Computed values

crystal  symmetry  method  result
NiIrBi6  #12  r2SCAN+rVV10  dNN(Ni–Bi) 2.64 Å; dNN(Ir–Bi) 2.71 Å
SrPt2Au10  #69  r2SCAN meta-GGA  imaginary dielectric function ε2 (interband only) at 0.5 eV 55; imaginary dielectric function ε2 (interband only) at 0.75 eV 33; imaginary dielectric function ε2 (interband only) at 1 eV 33; imaginary dielectric function ε2 (interband only) at 1.25 eV 31; imaginary dielectric function ε2 (interband only) at 1.5 eV 25; imaginary dielectric function ε2 (interband only) at 2 eV 16
GaGeSb  #166  r2SCAN+rVV10  volume per atom 26.6 A^3/atom
Sr2AuGe  P21/m  r2SCAN meta-GGA  dNN(Au–Ge) 2.73 Å; dNN(Sr–Au) 3.19 Å
CaZrAs2  R-3m  r2SCAN meta-GGA  imaginary dielectric function ε2 (interband only) at 3 eV 6.4; imaginary dielectric function ε2 (interband only) at 5 eV 10
ZrTiCu  #123  r2SCAN meta-GGA  imaginary dielectric function ε2 (interband only) at 0.5 eV 71; imaginary dielectric function ε2 (interband only) at 0.75 eV 57; imaginary dielectric function ε2 (interband only) at 1 eV 40; imaginary dielectric function ε2 (interband only) at 1.25 eV 35; imaginary dielectric function ε2 (interband only) at 1.5 eV 36; imaginary dielectric function ε2 (interband only) at 2 eV 26
SrCo2Si  #166  r2SCAN meta-GGA  average net Bader charge per Sr atom 1.34 e; average net Bader charge per Co atom -0.41 e; average net Bader charge per Si atom -0.52 e
β-Mn2V2O7  -  r2SCAN+U shifted to the HSE06 gap  refractive index in the long-wavelength limit 2.33; high-frequency dielectric constant ε∞ 5.44; optical constant n at 589 nm 2.76; zero-frequency electronic birefringence Δn(0) 0.168; Δn(589 nm) 0.429; photon energy hν at the 1 per micron onset of direct absorption 2.25 eV